Computed values

- Cu5(BO3)Se in R32: r2SCAN+rVV10 energy of formation -0.68 eV/atom
- PdAs₂S₄ in P2₁/c, No. 14: r2SCAN+rVV10 energy of formation -0.25 eV/atom